Simulation summary

| Crystal | System | Method | Remark | Result |
|---|---|---|---|---|
| I* on Ru(0001) precovered with 1.3 hfac/nm² | 1.59 nm² cell, hfac: hexafluoroacetylacetonate | rev-vdW-DF2 | - | net adsorbate charge (Bader partitioning of the electron density) -0.09 e; work function change upon adsorption, ΔΦ -0.20 eV; harmonic ν_max of the adsorbate 133 cm^-1 |
| CH2 adsorbed on Al/Ru-terminated RuAl(110) | - | rev-vdW-DF2 | - | net adsorbate charge (Bader partitioning of the electron density) -0.63 e; adsorption-induced work function change at a coverage of one adsorbate per 1.01 nm² -0.11 eV; harmonic ν_max of the adsorbate 2920 cm^-1 |
| Zr(NEtMe)4 adsorbed on bare wurtzite ZnO(10-10) | adsorbed as the whole molecule, 0.54 per square nanometre | r²SCAN+rVV10 | - | Bader net charge on the adsorbed molecule or its fragments 0.22 e; adsorbate-induced shift of the vacuum level -0.87 eV |
| O2 on fluorinated α-Al2O3(0001) with a terminal F coverage of 5.1 nm⁻² and a bridging F coverage of 5.1 nm⁻² | adsorbed as the whole molecule, 0.73 per square nanometre | r²SCAN+rVV10 | - | Bader net charge on the adsorbed molecule or its fragments 0.00 e; adsorbate-induced shift of the vacuum level -0.15 eV; absolute net spin population of the adsorbate from Hirshfeld analysis 1.97 μB |
| atomic O adsorbed on Ru/Si-terminated CsCl-type RuSi(110) precovered with 12.3 O per nm² | surface cell area 0.97 nm² | rev-vdW-DF2 | the surface itself rearranges; the layer rearranges into a higher form than its reference, and a lower one may exist; the layer has a lower arrangement that the search missed; the search may have missed a lower arrangement of the layer; may include a further rebuilding of the surface | net adsorbate charge (Bader partitioning of the electron density) -1.26 e; work function change upon adsorption, ΔΦ -0.43 eV; harmonic ν_max of the adsorbate 711 cm^-1 |
| atomic H on Al3Ti(110), Al termination, precovered by 17.1 H per nm² | surface cell area 1.4 nm² | rev-vdW-DF2 | the search may have missed a lower arrangement of the layer | net adsorbate charge (Bader partitioning of the electron density) -0.82 e; work function change upon adsorption, ΔΦ 0.02 eV; harmonic ν_max of the adsorbate 1199 cm^-1 |
| pyridine adsorbed on GaN(0001), with three F for every four top Ga atoms | coverage 0.95 per nm², intact | r²SCAN+rVV10 | the slab has an unscreened polarization field; a bond of the surface opens | Bader net charge on the adsorbed molecule or its fragments 0.23 e; adsorbate-induced shift of the vacuum level -1.34 eV |
| CH3 on Al-precovered (17.2 nm⁻²), Al-terminated Al3Ta(110) | surface cell area 1.4 nm² | rev-vdW-DF2 | the surface itself rearranges | net adsorbate charge (Bader partitioning of the electron density) -0.72 e; work function change upon adsorption, ΔΦ 0.06 eV; harmonic ν_max of the adsorbate 3002 cm^-1 |
| Co(acac)2 adsorbed on Co/Si-terminated CoSi(100) precovered with 2.6 N(CH3)2 per nm² | 1.56 nm² cell, acac: acetylacetonate | rev-vdW-DF2 | - | net adsorbate charge (Bader partitioning of the electron density) -0.94 e; work function change upon adsorption, ΔΦ -0.23 eV; harmonic ν_max of the adsorbate 3101 cm^-1 |
| H2 adsorbed on Mo(321) with an Br precoverage of 7.2 nm⁻² | surface cell area 1.11 nm² | rev-vdW-DF2 | - | net adsorbate charge (Bader partitioning of the electron density) -0.10 e; work function change upon adsorption, ΔΦ -0.01 eV; harmonic ν_max of the adsorbate 2894 cm^-1 |
| Ir(hfac)(CO)2 adsorbed on Ir(211) precovered with 5.5 CH3 per nm² | 1.82 nm² cell, hfac: hexafluoroacetylacetonate | rev-vdW-DF2 | - | net adsorbate charge (Bader partitioning of the electron density) -0.81 e; work function change upon adsorption, ΔΦ 0.59 eV; harmonic ν_max of the adsorbate 3116 cm^-1 |
| NiCp adsorbed on Al-terminated Ni2Al3(10-11) | - | rev-vdW-DF2 | - | net adsorbate charge (Bader partitioning of the electron density) -1.78 e; adsorption-induced work function change at a coverage of one adsorbate per 1.21 nm² -0.26 eV; harmonic ν_max of the adsorbate 3148 cm^-1 |